Simulation summary

Crystal & Space group & Case & Method & Remark & Result & lab value \\
\hline
Sr$_{2}$HfTiO$_{6}$ & Pmm2 & -1% strain applied along the [010] axis & SevenNet-l3i5+D3(BJ) (machine-learned potential) & - & ΔE vs. the undeformed cell 1.064 meV/atom; uniaxial tensile stress (negative in compression) -2.576 GPa & - \\
WTiN$_{2}$ & P-3m1 & - & SevenNet-0 (machine-learned potential) & - & formation energy from the elements -1.00 eV atom⁻¹ & - \\
K$_{2}$Mn$_{2}$Sn$_{2}$O$_{7}$ & P-31m & - & PBE+U & - & total magnetic moment per atom 0.00 Bohr magnetons per atom & - \\
rock-salt NbC & Fm-3m & - & r2SCAN & without LO-TO splitting & highest optical phonon frequency at Γ 511 1/cm & zone-centre TO phonon = 17 THz, or 567 cm⁻¹ (zone-centre optical mode, TO and LO not distinguished) \\